First-principles data

P on the O site in anticotunnite Li₂O (doped with 12.5% phosphorus) was studied in DFT-r2SCAN, where its cell spin magnetic moment equals 1 μB and its maximum local spin moment equals 0.443 μB. Within PBEsol+U, Cr on the Sn site in rock-salt SnTe [Fm3̄m] (1 in every 16 substituted) is found to have a cell spin magnetic moment of 4.003 μB and a maximum local spin moment of 4.201 μB. A neutral H vacancy defect in LiH₃N₃C₃O₃Cl [R3m] (calculated in a cell of 28 atoms) was studied in PBEsol+SOC, where its cell spin magnetic moment equals 1 μB, its maximum local spin moment equals 0.398 μB and its largest absolute orbital contribution to an atom's magnetic moment equals 0.010 μB. A neutral Lu vacancy in YLuSc2O6 [R3] (40-atom cell) was studied in DFT-r2SCAN, where its cell spin magnetic moment equals 3 μB and its maximum local spin moment equals 0.642 μB. Li on the Fe site in L12 Fe₃Pt (1 in every 24 substituted) was studied in DFT-r2SCAN, where its cell spin magnetic moment equals 71.69 μB and its maximum local spin moment equals 3.195 μB. Within r2SCAN+D3(BJ), As on the S site (4-fold site) in Bi₂OS₂ [Cmme] (1 in every 12 substituted) (remark: doubtful) is found to have a cell spin magnetic moment of 0.345 μB and a maximum local spin moment of 0.112 μB. Pb on the Rh site in YRhF₆ [R3̄] (1 in every 4 substituted) was studied in SCAN+rVV10, where its cell spin magnetic moment equals 1 μB and its maximum local spin moment equals 0.377 μB. Within mTASK, Cr on the Ge site in GeS₂ [P4₂/nmc] (1 in every 8 substituted) is found to have a cell spin magnetic moment of 2 μB and a maximum local spin moment of 2.588 μB. Within DFT-r2SCAN, a neutral Ru-on-In antisite in RuIn2BiO8 [Cmmm] (24-atom cell) (remark: doubtful: the cells may be in different spin or electronic states, so their differences needn't come from the stated change) is found to have a cell spin magnetic moment of 6.972 μB and a maximum local spin moment of 1.640 μB. Within DFT (LDA), a neutral As vacancy (site 4 of 5) in GaAl5As5Sb [Pm] (48-atom cell) (remark: doubtful: the moment doesn't fit the electron count, so bands are partly filled on this k-mesh) is found to have a cell spin magnetic moment of 0.796 μB and a maximum local spin moment of 0.042 μB. A neutral Cl vacancy (1-fold site) in MnCl4 [P2/c] (30-atom cell) was studied in r2SCAN+rVV10, where its cell spin magnetic moment equals 19 μB and its maximum local spin moment equals 3.602 μB. Al on the B site in HfRuCo₂B [P2/m] (1 in every 6 substituted) was studied in DFT-r2SCAN, where its cell spin magnetic moment equals 6.648 μB and its maximum local spin moment equals 0.848 μB. Within mBEEF, a neutral Cs vacancy defect (site 1 of 2) in Cs₂SeS₂ [Cmc2₁] (calculated in a cell of 40 atoms) is found to have a cell spin magnetic moment of 1.003 μB and a maximum local spin moment of 0.111 μB. Vanadium on the Cd site in zinc-blende CdS (1 in every 16 substituted) was studied in DFT-PBEsol (remark: doubtful: the k-mesh, or the interpolation on it, may be too coarse), where its cell spin magnetic moment equals 2.926 μB. Within DFT-PBEsol, Ir on the Co site in Rb₂RhCo₂S₄ [Fmmm] (1 in every 8 substituted) is found to have a cell spin magnetic moment of 10 μB and a maximum local spin moment of 1.071 μB. Within optB88-vdW, Co on the Ni site in NiBiAsO₅ [P1̄] (1 in every 4 substituted) is found to have a cell spin magnetic moment of 9 μB and a maximum local spin moment of 2.607 μB. Within DFT-r2SCAN, Pb on the Na site (site 1 of 2) in Na₄TlI₅ [Immm] (1 in every 12 substituted) is found to have a cell spin magnetic moment of 1 μB and a maximum local spin moment of 0.434 μB. Within r2SCAN+D3(BJ), a neutral Al vacancy (site 2 of 2) in Mg2Al4Si5O18 [Cccm] (58-atom cell) is found to have a cell spin magnetic moment of 3 μB and a maximum local spin moment of 0.721 μB. Within r2SCAN+rVV10, a neutral I vacancy (site 1 of 4) in Rb2FeI4 [P21] (28-atom cell) is found to have a cell spin magnetic moment of 15 μB and a maximum local spin moment of 3.440 μB. Within rSCAN, W on the Sc site in hexagonal delafossite ScCuO₂ (1 in every 8 substituted) is found to have a cell spin magnetic moment of 3 μB and a maximum local spin moment of 2.159 μB. As on the O site (4-fold site) in Bi₃InO₆ [R3̄] (1 in every 24 substituted) was studied in r2SCAN+D3(BJ)-ATM, where its cell spin magnetic moment equals 1 μB and its maximum local spin moment equals 0.370 μB. Sn on the Nb site in Cs₂AgNbSe₄ [Fddd] (1 in every 4 substituted) was studied in DFT-PBEsol, where its cell spin magnetic moment equals 1 μB and its maximum local spin moment equals 0.090 μB. Within DFT-HSE06, S on the Te site (next to 3 Cr and 1 Mn) in Cr₃Mn₃Te₈ [R3̄m] (1 in every 16 substituted) is found to have a cell spin magnetic moment of 46 μB and a maximum local spin moment of 4.530 μB. Within TM, a neutral Zn vacancy defect (site 2 of 3) in MgZn₃S₃Te [Pm] (calculated in a cell of 32 atoms) (remark: doubtful) is found to have a cell spin magnetic moment of 0.199 μB and a maximum local spin moment of 0.044 μB. Within DFT-r2SCAN, F on the Cl site in Cu₂Te₂O₅Cl₂ [P4̄] (1 in every 8 substituted) (remark: not the ground state) is found to have a cell spin magnetic moment of 8 μB and a maximum local spin moment of 0.706 μB. Within DFT-PBEsol, a neutral Mg-on-Mn antisite defect in MgMnC₂O₆ [R3̄] (calculated in a cell of 40 atoms) is found to have a cell spin magnetic moment of 15 μB and a maximum local spin moment of 4.344 μB. Within DFT-PBEsol, Ag on the Mg site in Ba₂MgH₆ [Fm3̄m] (1 in every 8 substituted) (remark: doubtful: the moment doesn't fit the electron count, so bands are partly filled on this k-mesh) is found to have a cell spin magnetic moment of 0.866 μB and a maximum local spin moment of 0.200 μB. Within r2SCAN+rVV10, a neutral Sb vacancy in Cs2TiSb2 [Ibam] (30-atom cell) is found to have a cell spin magnetic moment of 3 μB and a maximum local spin moment of 1.206 μB. I on the Se site in Mg₂CuGaSe₄ [I4̄2m] (1 in every 20 substituted) was studied in r2SCAN+D3(BJ)-ATM, where its cell spin magnetic moment equals 0.926 μB and its maximum local spin moment equals 0.238 μB. A neutral Sb vacancy defect in Ba₂AgSbO₆ [I4/m] (calculated in a cell of 50 atoms) was studied in r2SCAN+D3(BJ), where its cell spin magnetic moment equals 3 μB and its maximum local spin moment equals 0.597 μB. Within HSEsol, Sn on the In site in Mg₂CuInSe₄ [Cm] (1 in every 6 substituted) (remark: doubtful) is found to have a cell spin magnetic moment of 1 μB. Cu on the Pb site in pyrite-type PbO₂ [Pa3̄] (1 in every 8 substituted) was studied in DFT-r2SCAN, where its cell spin magnetic moment equals 0.969 μB and its maximum local spin moment equals 0.578 μB.